HfTi5W2Zn4 in I4/mmm | hybrid DFT (HSE06) | average volume per atom: 16 Å^3/atom
Sr3Lu2Ag2O5Se2 in I4/mmm | DFT-PBEsol | second-order elastic constant C13: 52.62 GPa | second-order elastic constant C33: 111.6 GPa | second-order elastic constant C44: 34.26 GPa | ν (Hill average): 0.314 | longitudinal wave velocity of the polycrystalline aggregate: 4.356 km/s | polycrystalline transverse sound velocity: 2.270 km/s
Nb5Hf in C2/m, under uniaxial strain of -1.5% in the [100] direction, other dimensions fixed | PET-OMat-S (machine-learned potential) | lowest ω_opt(Γ) (< 0 if imaginary): 95.30 cm⁻¹
V3Zn6Al2Ga in C2/m, 8 GPa | AM05 | electronic density of states near the Fermi level (within about 0.4 eV): 0.385 states/eV per atom